Computed values

## monoclinic B3LaO6 [C2]
MACE-MPA-0 (machine-learned potential) results
ΔH_f: -2.9 eV/atom